Calculated properties

palladium cobalt nickel germanide (PdCo2NiGe2) [P3m1, #156] by HISS => net magnetic moment μ 0.56 μB per atom